Calculated properties

Formula; Symmetry; Functional; Remark; Net magnetic moment [μB/atom]
Ac2ScAlO6; C2/m; r2SCAN; -; 0.00
CuPt-ordered In0.5Ga0.5P; -; r2SCAN; -; 0.00
Mn5FeAs4; I222; r2SCAN; -; 0.00
Mo4Al3Ge5; Pm; r2SCAN; the magnetic order is undecided; 0.00
Fe3Te; P4/nmm; r2SCAN; -; 1.64
Y3SbTe2; P-3m1; r²SCAN+rVV10; -; 0.00
Nb3MoC4; Pm-3m; r2SCAN; -; 0.00
HfNbC2; R-3m; r2SCAN; -; 0.00
MgZn2InO4; I-42m; r2SCAN; -; 0.00
La3Mo2O10; P1; r²SCAN+U; the magnetic order is undecided; 0.07
AgAuSe2; C2/m; r²SCAN+rVV10; -; 0.00
Sr2La3Nb3O14; C2; r2SCAN; -; 0.00
LaAuSn; F-43m; r2SCAN; -; 0.00
ErLuTe2; R-3m; r2SCAN; 4f moments left out; 0.00
SnGe2O6; Pbcn; r2SCAN; -; 0.00
Pd5GaSe; P4/mmm; r2SCAN; -; 0.00
In3Se4; R-3m; r2SCAN; -; 0.00
NiOsTe4; P2_1/c; PBEsol; -; 0.00
Sb2SeS2; Pnma; r²SCAN+rVV10; -; 0.00
ZnAs2Cl2; R-3m; r²SCAN+D4; -; 0.00
Ti2O3; Pnma; r²SCAN+U; -; 0.40
MgIn2GeP4; Pmn2_1; r2SCAN; -; 0.00
Sr2RhVO6; I4/m; r2SCAN; -; 0.00
NaUF4; P3; r²SCAN+U; the magnetic order is undecided; 0.17
La6BiS7; R3; r2SCAN; -; 0.00
WSeS; Cm; r²SCAN+rVV10; -; 0.00
orthorhombic TiNiSi; -; r2SCAN; -; 0.00
GeSeS; I2_12_12_1; r2SCAN; -; 0.00
YCBr; C2/m; r²SCAN+D4; -; 0.00
LiAl3N2O2F12; R-3m; r²SCAN+rVV10; -; 0.00
ordered Mg0.5Hg0.5In; P4/mmm; r²SCAN+rVV10; -; 0.00
Ga5Al10Sb8As7; C2; r²SCAN+rVV10; -; 0.00